cubic InAs (indium arsenide) (space group Pa3̄, No. 205); GFN1-xTB (tight binding); lowest ω_opt(Γ) (< 0 if imaginary): -26.44 1/cm
tetragonal LuCo₂Ge₂ (lutetium cobalt germanide) (space group I4/mmm, No. 139); DFT (r2SCAN); lowest ω_opt(Γ) (< 0 if imaginary): 104.2 1/cm
triclinic ZnCuSn₂P₃Sb (space group P1, No. 1); PET-OMAD-S (machine-learned potential); lowest ω_opt(Γ) (< 0 if imaginary): 61.22 1/cm
Na2Li2SrP2 (space group R-3m); WC; lowest ω_opt(Γ) (< 0 if imaginary): 106.2 1/cm